DFT results

| formula | case | functional | remark | result |
|---|---|---|---|---|
| amorphous indium gallium zinc oxide with an atomic ratio of In:Ga:Zn = 10:1:1 | O atom (neighbours In at 2.08 Å (which has 5 O), In at 2.09 Å (5 O), In at 2.19 Å (5 O), In at 2.39 Å (6 O)), defect-free quenched configuration #5 | r2SCAN meta-GGA | not checked against measurements; a learned potential made the glass | O 1s XPS binding energy shift (initial-state approximation) referenced to the mean of all O sites in the defect-free film 0.64 eV |
| Zn diffusing along a symmetric Σ5 (210)[001] tilt boundary in BCC molybdenum | - | r2SCAN meta-GGA | this method missed its lab check | diffusion barrier of the Zn_MoV_Mo pair along [001] 2.49 eV |
| Si dangling bond (backed by two C and one N) with an added F near the nitrided SiO2/4H-SiC(11-20) interface | interface 1, depth 0.7 Å on the 4H-SiC side | HISS | one site in one model; the site was built around H, so may be tight; a lower structure may be missing; not checked against measurements | energy released on binding a free F atom, with the defect in charge state 0 both before and after 6.72 eV; Eb(F) (free-atom reference, EF = EV of 4H-SiC, positive if bound) 5.08 eV; F binding energy relative to the gas-phase atom (positive when bound, EF midway between the VBM and CBM of 4H-SiC) 6.72 eV; fluorine binding energy referenced to the isolated atom in the n-type limit (Fermi energy at the CBM of 4H-SiC, positive if favorable) 6.27 eV |
| α-In2Se3-prototype monolayer AlGaSSe2 (top to bottom Se-Ga-S-Al-Se) | the polar form is the one with its fourfold metal below, in a form with sixfold metals and the middle anion off-centre, on the polar form's lattice | DFT (PBEsol) | not checked against measurements | energy measured from that of the polar configuration 11.58 meV per 5-atom cell |